Calculations on Li2ZnAt4 (I-42m) with r²SCAN+rVV10 yield a calculated band-gap energy of 2.8 eV.